Q: What does rev-vdW-DF2 give for Cs$_2$Ta$_3$I$_6$Cl$_3$ (No. 12)?
A: The energy of formation is -1.1 eV per atom.

Q: What does r²SCAN give for delafossite AgTaN$_2$?
A: The energy of formation is -0.6 eV per atom.

Q: What does r²SCAN+rVV10 give for Rb$_3$ScNb$_2$O$_8$ (No. 164)?
A: The energy of formation is -2.8 eV per atom.

Q: What does r²SCAN+rVV10 give for BrCl (No. 63)?
A: The energy of formation is -0.1 eV per atom.

Task: estimate the r²SCAN result for MnFeBeB (No. 31).
Answer: energy of formation -0.2 eV per atom

Q: What does r²SCAN give for Ga$_2$(BO$_3$)F$_3$ (No. 159)?
A: The energy of formation is -2.6 eV per atom.

Q: What does r²SCAN+rVV10 give for TlAgHgTe$_2$ (No. 62) (spin-unpolarized)?
A: The energy of formation is -0.2 eV per atom.

Q: What does HSE give for Cs$_2$Zn$_3$O$_4$ (No. 72)?
A: The energy of formation is -1.4 eV per atom.